First-principles data

With HSE06 ΔSCF on r2SCAN+rVV10 geometries, we obtain for a Mo atom (in ClMoO2; bonded to 2 O and Cl, and to C of the surface) of the adsorbed product of the step C-H* + MoO2Cl2 → C-MoO2Cl* + HCl on fully hydrogen-passivated diamond(111) surface, one H on every top C (coverage 1.14 × 10¹⁴ cm⁻²) (remark: its lab check passed, but had no case like this; its calibration, in a metal, may not carry over; the product may have lower forms; less sure, as electrons probably drifted into a level that the hole pulls down; functionals disagree widely; less sure for a transition metal in a compound) a Mo 3d5/2 BE (vs. E_vac of the adsorbate-free surface, one-point calibration to experiment) of 236.17 eV. With r2SCAN+rVV10, we obtain for the reaction Mg(C2H5)* + F* → Mg vacancy + MgF(C2H5)(g) at a top Mg atom (originally bonded to 5 F) on MgF2(110) (1.58 nm² cell) (remark: not checked against measurements) a desorption energy (E_des) of the etch product of 4.80 eV. Calculations on Zr on Si's site next to interstitial O in alpha-quartz SiO2 [P3221] (in its lowest form at each charge) with r²SCAN (remark: the supercell may bias an open shell's anisotropy; not checked against measurements) yield a strain derivative of the defect formation energy, dE_f/dε, for biaxial tension in the (001) plane, q = -1, E_F at the VBM of -137 meV/%, a strain derivative of the defect formation energy for uniaxial stress along [100] (tensile strain positive), charge state -1, E_F at the VBM, minimum over defect orientations of -105 meV/% and an upper limit over orientations of the formation energy vs. tensile strain slope, uniaxial stress along [100], charge -1, Fermi energy at the valence band edge of -5 meV/%. Calculations on a single Ge vacancy in the near-interface region of SiO2 on (001)-oriented Ge (3.4 Å into the Ge from interface 1, Ge coordination 4) with HISS (remark: one site in one model; a nearby site is lower; a lower state of another sort isn't counted; not converged with the cell's size; the same calculation in HSE06 missed its lab check) yield an effective Hubbard correlation energy U of the defect at charge 0 of 0.27 eV and an effective Hubbard correlation energy U of the defect at charge -1 of 0.24 eV. With r2SCAN+rVV10//rev-vdW-DF2, we obtain for the reaction Ru(cymene)(chd)* + O* → Ru(cyclo[CH2CHCHCHCHCH])(cymene)* + OH* on Ru(0001) precovered with 5.0 O per nm² (1.59 nm² cell, chd: 1,3-cyclohexadiene, cymene: p-cymene) (remark: the same calculation in rev-vdW-DF2 missed its lab check on clean surfaces' barriers; the clean surface's cell may differ in width) a difference in gas-referenced transition-state energy between the covered and clean surfaces (covered − clean) of 0.39 eV. With r²SCAN, we obtain for Cd on the Zr site in monoclinic ZrO2 (net spin moment: 0 μB for charge 0, 1 μB for charge -1) (remark: one charge is never the lowest (negative U); one vibration describes it poorly; from an extrapolated curve; such barriers missed their lab check, and real ones can be far lower) a classical electron trapping barrier from configuration-coordinate potential energy curves, defect charge 0 before capture of 0.01 eV and a Marcus barrier for conduction-band electron capture by the 0 charge state of 0.00 eV. Calculations on the reaction La-O + CH3OH → La-OCH3 + H-O of one molecule with one La-O bond in LaAlO3 in the amorphous state (one typical bond of length 2.68 Å, attacked La linked to 6 O, leaving O linked to 1 Al and 3 La making 92°, 100° and 141° with the bond, molecule in place, unreacted) with r2SCAN+rVV10 (remark: a learned potential made the glass; other bonds change too) yield a Bader charge on the attacked La atom of 2.18 e, an AIM charge on the departing oxygen atom of -1.50 e, a Bader effective charge of the O atom originating from the molecule of -1.26 e and a Bader charge on the transferred H atom of 0.63 e. Calculations on a Ga atom (bonded to 5 O; 3.97 Å from the defect) at an O vacancy holding two H (charge 0; as two H on metals; the missing O was bonded to 2 Ga and 1 Zn; nearest metals Zn at 1.7 Å, Ga at 1.9 Å, Ga at 2.1 Å, Ga at 3.1 Å and Zn at 3.3 Å) in non-crystalline In–Ga–Zn oxide with [In]:[Ga]:[Zn] = 1:2:1 with r²SCAN (remark: such values missed their lab check; a learned potential made the glass; the sign means little, as η is near 1) yield a C_Q(⁷¹Ga) of -15.6 MHz and an EFG asymmetry parameter η of 0.97. With TASK, we obtain for a Si dangling bond (backed by two O and one Si) with B in place of the Si near the interface of SiO2 on Si(111) (1.4 Å into the a-SiO2 from interface 1) (remark: one site in one model; one charge is only metastable; includes a wider rearrangement of the stack; its depth differs with its charge; the same calculation in HSE06 missed its lab check) a +2/0 trap level above the silicon valence band edge of -1.29 eV. Calculations on a Ga atom (bonded to 4 O; 3.55 Å from the defect) at interstitial H (charge -1; as H on metal; nearest metals Zn at 1.7 Å, Zn at 1.7 Å, Ga at 3.1 Å, Ga at 3.2 Å and Ga at 3.4 Å) in amorphous Ga-Zn oxide (Ga:Zn = 1:1) with r²SCAN (remark: not checked against measurements; a learned potential made the glass; usually not the lowest form at this charge; without the cell's charged background, about 0.2 eV higher per unit of positive charge; with the core hole its sign may differ) yield a Ga 1s BE shift (initial state only) vs. mean Ga BE of the defect-free film of -0.03 eV and a Ga 1s binding energy shift in the initial-state approximation, relative to the same atom without the defect of -0.05 eV. Calculations on an ordered monolayer of the carboxylic acid C5H10O2 (R-COOH → RCOO* + ½ H2, R = butyl) on clean Pd(111) single-crystal surface (3.81 molecules per square nanometre, with 1 in the computational cell) with r2SCAN+rVV10 on rev-vdW-DF2 geometries (remark: not checked against measurements; r2SCAN+rVV10's magnetism here may be an artefact) yield a reaction energy per molecule relative to the uncoated surface and gas-phase molecules (negative = favorable) of -0.80 eV and a Φ_bare of 5.34 eV. Calculations on Re on the Cd site in zinc-blende CdTe [F-43m] with DD-RSH-CAM yield a no-phonon line energy for hole trapping by the defect in charge state 0 of 0.74 eV, a relaxation energy for hole capture in charge state 0 of 0.28 eV, a classical barrier for nonradiative hole capture in charge state 0 of 0.20 eV and an emission peak energy for radiative hole capture in charge state 0 of 0.47 eV.